Within HSE06 hybrid DFT, the (11-20) surface of MgAgCl3 (space group R-3, rhombohedral) (13.0 Å thick layer) is found to have a computed VBM–CBM gap of 4.38 eV.

Within HSEsol, the (010) surface of CsRbTlSb (space group Imm2, orthorhombic) (6.2 Å thick layer) is found to have a computed VBM–CBM gap of 0.58 eV.

Within HSE06 hybrid DFT, the (100) surface of ScRuNiSi2 (space group I-4m2, tetragonal) (7.7 Å thick layer) is found to have a computed VBM–CBM gap of 0.00 eV.

A nanosheet of NbCoTe2 (space group Cmce, orthorhombic) (2 monolayers) was studied in HSE06+D3(BJ), where its computed VBM–CBM gap equals 0.00 eV.

Within r2SCAN+SOC, TaRh3 (space group P63/mmc) is found to have a computed VBM–CBM gap of 0.00 eV.

RbNa5As2 (space group Immm, orthorhombic) was studied in sX-LDA (remark: doubtful: the gap is so narrow that the bands may be crossed or inverted), where its computed VBM–CBM gap equals 0.05 eV.

A nanosheet of Hf3S4Se2 (space group P31m, trigonal) (2 monolayers) was studied in HSE06+D3, where its computed VBM–CBM gap equals 1.69 eV.

Na2SeS (space group P63mc, hexagonal) was studied in HSE06 hybrid DFT, where its computed VBM–CBM gap equals 1.88 eV.